crystal & symmetry & case & method & remark & result \\
\hline
monoclinic (P21/c) Hf0.5Zr0.5O2 with Nd on 18.8% of the cation sites and compensating vacancies on 4.69% of the O sites & - & stress-free, one quasi-random Hf13Zr13Nd6O61 cell & HSE06 & not checked against measurements; a more distorted form of the stress-free monoclinic phase is lower & mean high-frequency relative permittivity 4.26 \\
TiCl$_4$ on the hydroxylated ($\bar{1}$11) facet of monoclinic-phase HfO$_2$ bearing both terminal (2.3 nm⁻²) and bridging (2.3 nm⁻²) OH & - & adsorbed without dissociation, 0.76/nm² & r²SCAN+rVV10 & not checked against measurements; a bond of the surface opens & E$_{ad}$ (negative values indicate attraction to the surface) -2.45 eV \\
GaInO$_4$Zn & P2/m & defect pair of Si substituting for Ga and an O interstitial ($\mathrm{Si_{Ga}}$–$\mathrm{O_{i}}$), Ga and Zn ordered in rows, charge -1, C1 symmetry, atom: the defect's O, with 1 Si, 1 Ga and 1 Zn as neighbours & r²SCAN & - & maximum eigenvalue of the atom's 3×3 on-site Hessian block (all other atoms frozen) 40.0 eV/Å²; on-site force constant along the intermediate principal axis (all other atoms fixed) 18.3 eV/Å²; smallest eigenvalue of the on-site force-constant matrix with all other atoms held fixed 6.15 eV/Å² \\
wurtzite ZnO doped with 16.7% Mg on the cation sites & - & zero stress, one Zn$_{40}$Mg$_8$O$_{48}$ SQS supercell, coherent switching path through the planar layered-hexagonal structure & PBEsol & the same calculation in r2SCAN+rVV10 missed its lab check; real films switch at far lower fields & intrinsic E$_c$ from the steepest slope of the path (forward) 15.6 MV/cm; intrinsic coercive field from the maximum slope of the switching path, backward 16.1 MV/cm \\
one Rh atom on free-standing monolayer 1H-MoSe2 with a vacancy of one Mo and three of its Se neighbours (cut from the upper face) & - & where it lands from below & r²SCAN+rVV10 & this method missed its lab check & height relative to the layer mid-plane (negative below) -0.31 angstrom \\
wurtzite GaN & P6$_3$mc & Ge substituting for N ($\mathrm{Ge_{N}}$), spin magnetic moments of 1 and 2 μB in charge states +4 and +3, respectively, metastable in charge state +4 & DD-r²SCAN & it has rearranged away from the named sites; one charge is never the lowest (negative U); the same atoms are lower as another defect; the spin is unsure & transition level ε(4+/3+) measured from the VBM 0.41 eV; transition level ε(4+/3+) measured down from the CBM 3.28 eV \\
amorphous Si$_{40}$O$_{70}$ (SiOₓ, x = 1.75) & - & reaction Si-O + H2O → Si-OH + H-O of one molecule with one Si-O bond, scission of a representative 1.62 Å bond, with 4 O around the attacked silicon and 2 Si subtending 125° at the leaving oxygen & PBE0-D3(BJ) on r²SCAN+rVV10 geometries & the glass is a bond-switching model; the highest of 2 saddles & calculated E$_g$(Γ) at the transition state 6.71 eV \\
bixbyite In$_2$O$_3$ & - & defect pair of N substituting for O and the H interstitial ($\mathrm{N_{O}}$–$\mathrm{H_{i}}$), charge +1, spin 1/2, about C1 symmetry, nucleus: In with 4 O at 2.07 to 2.23 Å and 1 N at 2.15 Å, 2.15 Å from the atom with the most spin & HSE06 & this charge is never the stable one; the isotropic part lacks core polarization & ¹¹⁵In hyperfine A-tensor eigenvalue with the smallest absolute value -199 MHz; A(¹¹⁵In) principal value (second largest in magnitude) -201 MHz; ¹¹⁵In HFC tensor principal value of greatest magnitude -211 MHz \\